Computed values

Within PBEsol, the (11-20) surface of ZnSiN2 (P3m1) (10.7 Å film) is found to have an electron affinity of 4.06 eV.

The (11-20) surface of alpha-GeTe (R3m) (8.3 Å film) was studied in PBEsol, where its electron affinity equals 4.10 eV. Experimentally, GeTe (R3m) has an electron affinity of 4.2 eV (2e+20 carriers per cm³, from Al-Al2O3-GeTe junction, tunnelling).

Within PBEsol, a (110)-oriented surface of B1 lithium chloride (8.9 Å slab) is found to have an electron affinity of 1.54 eV.

A (11-20)-oriented surface of trigonal InAl2N2As (P3m1) (7.0 Å slab) was studied in r²SCAN+D3(BJ), where its electron affinity equals 4.44 eV.

Within HSE06, an isolated sheet of SnGeSb4Te4Se4 is found to have an electron affinity of 4.57 eV.

A (001)-oriented surface of monoclinic GaAlO3 (22.4 Å slab) was studied in PBEsol, where its electron affinity equals 5.56 eV.

A sheet of In4Te2SeS (Pm) (2 layers) was studied in PBE0+D4, where its electron affinity equals 3.85 eV.

A (110)-oriented surface of tetragonal Cs2RbI3 (I4/mmm) (7.5 Å slab) was studied in PBE+D3, where its electron affinity equals 1.40 eV.

Within PBEsol, the (110) surface of zinc-blende GaP (F-43m) (3.8 Å film) is found to have an electron affinity of 3.81 eV. In experiments on it, the electron affinity is 3.45 eV (single crystal, (110) face, cleaved surface, approximate preliminary value, photoemission).

The (11-20) surface of SrPbTe2 (R-3m) (7.1 Å film) was studied in PBE, where its electron affinity equals 3.49 eV.

A sheet of CdCl2 (R-3m) (4 layers) was studied in LDA, where its electron affinity equals 4.41 eV.

Within PBE, a (010)-oriented surface of orthorhombic silica (Pna21) (7.1 Å slab) is found to have an electron affinity of 4.33 eV. As measured, SiO2 (phase not stated) has an electron affinity of 0.9 eV.

Within LDA, a neutral Te vacancy in a sheet of MoTe2 (36-atom cell) (remark: doubtful) is found to have an electron affinity of 4.24 eV.

A (110)-oriented surface of zinc-blende gallium arsenide (F-43m) (12.1 Å slab) was studied in HSE06@PBE, where its electron affinity equals 3.76 eV. In the lab, it shows an electron affinity of 4 eV (zinc blende, single crystal, (110) face, cleaved in UHV).

Within PBE+D3(BJ), a sheet of In2TeSe (Cm) (2 layers) (remark: doubtful) is found to have an electron affinity of 4.26 eV.

Within HSE06@PBE, a (110)-oriented surface of rutile zinc fluoride (10.0 Å slab) is found to have an electron affinity of 4.58 eV.

Within rev-vdW-DF2, a sheet of ScInSb4Se8Br2 is found to have an electron affinity of 4.49 eV.

Within LDA, an isolated sheet of orthorhombic CdSn5O6 (Pmm2) (2-layer) (remark: doubtful) is found to have an electron affinity of 3.47 eV.

The (001) surface of α-MgH2 (P42/mnm) (18.0 Å film) was studied in PBEsol, where its electron affinity equals 2.13 eV.

Within r2SCAN, a sheet of PbFI (under +1.5% of biaxial strain in its plane) is found to have an electron affinity of 4.27 eV.

Within rev-vdW-DF2, an isolated sheet of α-lead(II) oxide (P4/nmm) (2-layer) is found to have an electron affinity of 2.48 eV.

An isolated sheet of trigonal Ga2TeSe (P3m1) (3-layer) was studied in PBE+D3(BJ) (remark: doubtful), where its electron affinity equals 4.39 eV.

Within PBEsol, Se_N in a sheet of boron nitride (substitution level 1/16) (remark: doubtful) is found to have an electron affinity of 2.71 eV.

The (110) surface of YScN2 (P4/mmm) (11.8 Å film) was studied in HSE06, where its electron affinity equals 2.70 eV.